Calculated properties

Compound & Symmetry & Case & Functional & Debye temperature Θ$_D$ from the average sound velocity [K] \\
\hline
Ti$_3$ZrBi$_2$P$_2$ & #187 & P3m1 atomic arrangement with 23% mixed pairs & PET-OMat-S (machine-learned potential) & 327.6 \\
PuSe & #221 & - & r²SCAN & 211.9 \\
Ca2ZnO3 & Immm & - & GGA-PBEsol & 435.0 \\
BaCaPCl & #160 & - & GGA-PBEsol & 235.6 \\
Ca$_2$NiN$_2$ & #12 & - & r²SCAN & 439.8 \\
ScIrCoSn & #216 & - & GGA-PBEsol & 341.3 \\
CuGa2PS2 & I-4m2 & - & GGA-PBEsol & 383.5 \\
InGa5N3As3 & Pmm2 & - & SevenNet-0 (machine-learned potential) & 262.2 \\